compound  symmetry  theory  remark  result
Sc2V3Sb4  I4/mmm  r2SCAN+rVV10  -  largest atomic magnetic moment 2.72 μB; μ_0M_s 0.00 T; absolute spin polarisation at the Fermi level 0.00 %; energy advantage of parallel spin alignment over the best alternative arrangement -239 meV per magnetic atom
KNa2Ca4Fe8As8P4  P-1  r2SCAN  -  largest atomic magnetic moment 2.73 μB; μ_0M_s 0.00 T; absolute spin polarisation at the Fermi level 0.00 %; energy advantage of parallel spin alignment over the best alternative arrangement -271.5 meV per magnetic atom
YCrNbO6  Pc  r2SCAN+U  the magnetic order is undecided  largest atomic magnetic moment 2.03 μB; μ_0M_s 0.23 T
La2CoN2  I4/mmm  r2SCAN+rVV10  the magnetic order is undecided  largest atomic magnetic moment 1.50 μB; μ_0M_s 0.00 T; absolute spin polarisation at the Fermi level 0.00 %; energy advantage of parallel spin alignment over the best alternative arrangement -2 meV per magnetic atom
BiNbSb2Te6  P312  r2SCAN+rVV10  the magnetic order is undecided  largest atomic magnetic moment 0.07 μB; μ_0M_s 0.00 T; absolute spin polarisation at the Fermi level 18 %; energy advantage of parallel spin alignment over the best alternative arrangement 0.0 meV per magnetic atom
Fe2Ti3N3  I4/mmm  r2SCAN  the magnetic order is undecided  largest atomic magnetic moment 2.61 μB; μ_0M_s 0.00 T; absolute spin polarisation at the Fermi level 0.00 %; energy advantage of parallel spin alignment over the best alternative arrangement -3.9 meV per magnetic atom
Fe2Be17  R-3m  r2SCAN  -  largest atomic magnetic moment 1.48 μB; μ_0M_s 0.00 T; absolute spin polarisation at the Fermi level 0.00 %; energy advantage of parallel spin alignment over the best alternative arrangement -12 meV per magnetic atom
W4ON5  Cm  HSE06  -  largest atomic magnetic moment 0.39 μB; μ_0M_s 0.00 T; energy advantage of parallel spin alignment over the best alternative arrangement -0.9 meV per magnetic atom
Cu3ZnO4  Cm  r2SCAN  -  largest atomic magnetic moment 0.62 μB; μ_0M_s 0.03 T; energy advantage of parallel spin alignment over the best alternative arrangement -53 meV per magnetic atom
CrOsO4  P2_1/c  r2SCANh  -  largest atomic magnetic moment 2.34 μB; μ_0M_s 0.00 T
AlCr3S4  Pm-3m  r2SCAN  -  largest atomic magnetic moment 3.56 μB; μ_0M_s 0.36 T; absolute spin polarisation at the Fermi level 26 %; energy advantage of parallel spin alignment over the best alternative arrangement -58 meV per magnetic atom
NiAs-type cobalt(II) selenide  -  r2SCAN  -  largest atomic magnetic moment 1.53 μB; μ_0M_s 0.52 T; absolute spin polarisation at the Fermi level 6 %; energy advantage of parallel spin alignment over the best alternative arrangement 12.7 meV per magnetic atom